rev-vdW-DF2 run on reaction CHC* → C2* + H* on Al-terminated D023-ZrAl3(110) (remark: not checked against measurements) finished: reaction energy (each species adsorbed separately) = 0.36 eV
RPBE//rev-vdW-DF2 run on TiCl* + H* → Ti* + HCl* on Ti5Si3(0001) (mixed Si/Ti termination) (remark: this method puts whole depositions too far uphill; the program warned about an electronic state) finished: reaction energy (each species adsorbed separately) = 3.13 eV
ωB97M-V//r²SCAN+rVV10 run on H-covered 4H-SiC(0001), reaction SiH2(g) + H* → SiH3* (insertion in a surface bond) at a surface Si atom, 0.98 nm² cell (remark: not checked against measurements; a structure isn't fully relaxed) finished: reaction energy (from the separated reactants to the product, at the best site found) = -2.40 eV
RPBE//r²SCAN+rVV10 run on m-ZrO2(-111) surface hydroxylated with 4.5 bridge-bonded OH per nm², reaction (O)2Zr(NEtMe)2* + H2O → (O)2Zr(NEtMe)(OH)* + HNEtMe (co-reactant's ligand exchange; following O-H* + Zr(NEtMe)4 → O-Zr(NEtMe)3* + HNEtMe and then O-H* + O-Zr(NEtMe)3* → (O)2Zr(NEtMe)2* + HNEtMe; the grafted Zr is bonded to four O of the surface), surface cell area 1.33 nm² (remark: not checked against measurements; the reference surface relaxed to a lower form) finished: reaction energy (from the separated reactants to the separated products, at the best site found) = -1.28 eV
r²SCAN+rVV10//rev-vdW-DF2 run on CH3CH2I* → CH3CHI* + H* on Ru(0001) already carrying 9.8 × 10¹⁴ O adatoms/cm², 1.02 nm² surface supercell (remark: not checked against measurements) finished: reaction energy (each species adsorbed separately) = 0.37 eV
optB88-vdW//rev-vdW-DF2 run on SiF2I2* dissociation to SiF2I* and I* on Mo/Si-terminated t-MoSi2(110) (remark: not checked against measurements) finished: reaction energy (each species adsorbed separately) = -0.97 eV
r²SCAN+rVV10//rev-vdW-DF2 run on the reaction AlH3Cl* → AlH2Cl* + H* on Al-terminated Ni2Al3(10-11) (remark: this method puts whole depositions too far uphill) finished: reaction energy (each species adsorbed separately) = 0.13 eV
rev-vdW-DF2 run on reaction Co(tmeda)Cl* → Co(tmeda)* + Cl* on Co/Si-terminated CoSi2(110), tmeda: tetramethylethylenediamine (remark: this method puts whole depositions too far uphill) finished: reaction energy (each species adsorbed separately) = -0.63 eV